With HSE06, we obtain for Si on Hf's site next to W on Hf's site in monoclinic HfO2 in P21/c (net spin 2 μB at charge 0 and 1 μB at charge -1, in a metastable form at charge -1) (remark: such energies were too low in their lab check) a vertical optical ionization energy, electron to the conduction band, initial charge state -1 of 1.73 eV.
Calculations on Rh at the [1-10] Σ11 (332) symmetric tilt grain boundary in bcc Mo (area per solute atom of 0.93 nm²) with RPBE (remark: the same calculation in r2SCAN missed its lab check) yield a min E_seg vs. substitutional solute in bulk Mo (E_seg < 0: segregation favored) of -1.45 eV.
Calculations on a Cl atom (in Cl4Ta; bonded to Ta) of reacted TaCl5 (split into Cl4Ta (on In and O) and Cl (on Ga)) on amorphous InGaZnO4 with 6.9 OH per nm² (coverage 0.86 per nm²) with HSE06 ΔSCF on r2SCAN+rVV10 geometries (remark: not checked against measurements; one small patch, and a learned potential made the glass; the surface is metastable, as it has a lower form; other products may be lower) yield a Cl 2p3/2 BE shift from the 5-atom average of Cl bonded to Ta in gas-phase TaCl₅ of -2.96 eV.
With HSE06-D3//r2SCAN+rVV10, we obtain for CF₃ on H-terminated Si(111), all top-layer Si dangling bonds capped by H (undissociated, 0.87 molecules/nm²) (remark: not checked against measurements; at best metastable, as a reacted form is lower in r2SCAN+rVV10; a bond of the surface opens) an adsorption energy (negative if bound) of -0.26 eV.